We ran MACE-MPA-0 (machine-learned potential) on rhombohedral Ge3 Si7 in R3m (+1.5% biaxial strain in the (0001) plane) and found that its frequency of the lowest Γ-point optical mode (negative values denote imaginary frequencies) is 61.51 cm⁻¹.
When rhombohedral Al1 As2 Ga3 P2 in R3m (+2% biaxial strain in the (11-20) plane) is calculated with HSE06 hybrid DFT, the calculated bandgap energy is 1.69 eV.
When monoclinic Be2 F5 Rb1 in C2 (+3% shear strain between [010] and [100]) is calculated with r2SCAN meta-GGA (remark: without LO-TO splitting), the top zone-centre optical mode is 970 cm⁻¹.
When triclinic Al1 Ga1 In2 Te6 in P1 is calculated with r2SCAN meta-GGA, the cell volume per atom is 34.7 Å3/atom.
We ran r2SCAN meta-GGA on tetragonal Hf1 La1 Mg6 in P4/mmm and found that its ΔE$_f$ is 0.04 eV atom⁻¹.
We ran r2SCAN meta-GGA on rhombohedral Pb5 S1 Te4 in R-3m and found that its cell volume per atom is 33.1 Å3/atom.
We ran MACE-MPA-0 (machine-learned potential) on rhombohedral Hg1 Mg1 O2 in R-3m and found that its cell volume per atom is 14.0 Å3/atom.
We ran r2SCAN meta-GGA on monoclinic Al2 P4 Sr3 in C2/c and found that its lattice parameter a is 13.20 Å, its lattice constant b is 10.18 Å, its c is 6.685 Å, its calculated density is 3.260 g/cc, its average nearest-neighbor distance is 2.600 Å and its conventional unit cell angle β is 91.23 degrees.